Simulation summary

a (100)-oriented TaPd surface (space group P4/nmm) (9.8 Å slab) was studied in DFT (PBEsol), where its density of states N(E) averaged over approximately E<sub>F</sub> ± 0.2 eV equals 0.945 states/eV per atom. Ni3AgCu4 (space group Pmm2) was studied in hybrid DFT (HSE06), where its density of states N(E) averaged over approximately E<sub>F</sub> ± 0.4 eV equals 0.278 states/eV per atom, its spin polarization near E<sub>F</sub> equals -17.34 % and its max. atomic spin moment m<sub>s</sub> equals 1.013 μ_B. Within DFT (PBEsol), a neutral Zr vacancy (site 3 of 3) in Hf3Zr3C2N4 (space group P3m1) (36-atom cell, from the pure elements) is found to have an E<sub>form</sub> of 5.52 eV. a (11-20)-oriented BaCaNi<sub>4</sub>Ge<sub>2</sub> surface (space group P-6m2) (4.1 Å slab) was studied in DFT (r2SCAN) (remark: doubtful), where its density of states N(E) averaged over approximately E<sub>F</sub> ± 0.2 eV equals 0.431 states/eV per atom. Within DFT (r2SCAN), Sc<sub>8</sub>CN<sub>3</sub> (space group R-3m) is found to have a lattice parameter a of 6.504 Å and a lattice parameter c of 16.14 Å. Within HSEsol, Cu<sub>2</sub>ZnSiSe<sub>2</sub>Te<sub>2</sub> (space group Fmm2) is found to have a mean atomic volume of 23.3 A^3/atom. Within DFT (r2SCAN), a neutral phosphorus-site vacancy (site 4 of 4) in InAl<sub>7</sub>P<sub>4</sub>As<sub>4</sub> (space group Pm) (32-atom host supercell) is found to have an average nearest-neighbor outward relaxation at the defect site of -0.139 Å and a largest displacement of a host atom of 0.702 Å. Within DFT (PBEsol), a hafnium dopant on a tantalum site in TaNbRu<sub>6</sub> (space group I4/mmm) (1 in every 4 substituted) (remark: doubtful: it relaxed to a cell whose proportions differ from the given one's by over 8%) is found to have a density of states N(E) averaged over approximately E<sub>F</sub> ± 0.4 eV of 1.138 states/eV per atom. a (100)-oriented Au<sub>4</sub>Cu<sub>3</sub> surface (space group I4/mmm) (4.4 Å slab) was studied in EAM (force field), where its surface energy equals 1.63 J m⁻². Within hybrid DFT (HSE06), a (10-10)-oriented CaVGe<sub>3</sub> surface (space group P6<sub>3</sub>/mmc) (15.9 Å slab) is found to have a density of states N(E) averaged over approximately E<sub>F</sub> ± 0.2 eV of 0.214 states/eV per atom. Mg<sub>5</sub>Rh<sub>6</sub>Si (space group Cmmm) was studied in SevenNet-0 (machine-learned potential) (remark: without LO-TO splitting), where its highest Γ-point phonon frequency equals 347 cm⁻¹. A neutral sulfur-site vacancy in CuSn<sub>2</sub>S<sub>4</sub> (space group Fd-3m) (28-atom host supercell) was studied in vdW-DF2, where its density of states N(E) averaged over approximately E<sub>F</sub> ± 0.4 eV equals 0.225 states/eV per atom.